Crystal, System, Theory, Remark, Result
interstitial H near the interface of amorphous HfO2 on amorphous In3GaZn2O8, "3.0 Å into the amorphous In3GaZn2O8 from interface 1, bonded to 1 O at charge +1, bonded to 1 Hf + 1 Zn at charge -1", HISS, one site in one model; one charge is only metastable; the glass itself may hold the carrier; its depth differs with its charge; the same calculation in HSE06 missed its lab check, (+1/-1) charge transition level above the a-In₃GaZn₂O₈ VBM 3.77 eV
In vacancy with added H near the amorphous Al₂O₃/amorphous In₃GaZn₂O₈ interface, "a-In₃GaZn₂O₈ side of interface 1, d = 2.3 Å", r²SCAN, one site in one model; a metastable level in HSE06; the glass itself may hold the carrier; the defect moves or rebonds away from this site; includes a wider rearrangement of the stack; the same calculation in HSE06 missed its lab check, (-1/-2) charge transition level above the a-In₃GaZn₂O₈ VBM 0.38 eV